transition-state theory on optB88-vdW//r2SCAN+rVV10 run on amorphous SiO2 with 4.1 OH per nm², reaction Ru(tmm)(CO)3 → Ru(tmm)(CO)2* + CO (Ru(tmm)(CO)3 = tricarbonyl(trimethylenemethane)ruthenium) at a full inhibitor layer of CF3COOH (bound by CF3COOH + OH* → C2O2F3* + H2O; 3.4 per nm²), less one molecule per cell,, 1.45 nm² cell, gas at 10 Pa (remark: not checked against measurements; an unconfirmed saddle; one patch of a glass that a learned potential made; the slab has a lower form; with estimated vibrations) finished: log10 k_fwd (k_fwd in s⁻¹, adsorbed reactant) at 250 °C = -4.8
transition-state theory on HSE06-D3(BJ)//r2SCAN+rVV10 run on amorphous Si3N4 with F and NH surface densities of 4.3 and 4.3 nm⁻², respectively, reaction F* + RuO4 → RuO4F* (bound by one of its O in the place of that F), lateral cell area 1.16 nm², under 10 Pa of gas (remark: r2SCAN+rVV10 missed its lab check on sticking probabilities; a higher saddle may lie on the way; its edge-sharing tetrahedra may be unusually reactive; one patch of a glass that a learned potential made; the slab has a lower form; with estimated vibrations) finished: log10 k_fwd (k_fwd in s⁻¹, adsorbed reactant) at 250 °C = -5.9
transition-state theory on rev-vdW-DF2//r2SCAN+rVV10 run on amorphous Al2O3 surface bearing 7.2 OH groups per nm², reaction [C4H12NSi]* + Mo(cht)(CO)3 → [C4H12NSi]Mo(cht)(CO)2* + CO (Mo(cht)(CO)3 = tricarbonyl(cycloheptatriene)molybdenum) at a full inhibitor layer of bis(dimethylamino)dimethylsilane (bound by SiMe2(NMe2)2 + H* → SiC4H12N* + C2H7N; 1.8 per nm²), less one molecule per cell,, lateral cell area 1.11 nm², under 10 Pa of gas (remark: not checked against measurements; from a constrained structure, not a true saddle; one patch of a glass that a learned potential made; the constraint may raise the top; the slab has a lower form; with estimated vibrations) finished: log10 k_fwd (k_fwd in s⁻¹, adsorbed reactant) at 250 °C = -4.5
transition-state theory on HSE06-D3(BJ)//r2SCAN+rVV10 run on amorphous HfO2 with 6.7 OH per nm², reaction O-H* + HfI4 → O-HfI3* + HI at a full inhibitor layer of ethanol (bound by EtOH + OH* → C2H5O* + H2O; 5.9 per nm²), 1.19 nm² cell, gas at 10 Pa (remark: not checked against measurements; a lower path may exist; an unconfirmed saddle; one patch of a glass that a learned potential made; with estimated vibrations) finished: log10 k_fwd (k_fwd in s⁻¹, adsorbed reactant) at 250 °C = 7.3
transition-state theory on optB88-vdW//r2SCAN+rVV10 run on bare Ru(0001) surface, reaction [C6H15O3Si]* + Ru(chd)(CO)3 → [C6H15O3Si]Ru(chd)(CO)2* + CO (Ru(chd)(CO)3 = tricarbonyl(1,3-cyclohexadiene)ruthenium) at a full inhibitor layer of trimethoxy(propyl)silane (bound by Si(nPr)(OMe)3 → SiC6H15O3* + ½ H2; 1.9 per nm²), lateral cell area 1.57 nm², under 10 Pa of gas (remark: not checked against measurements; with estimated vibrations) finished: log10 k_fwd (k_fwd in s⁻¹, adsorbed reactant) at 250 °C = -7.5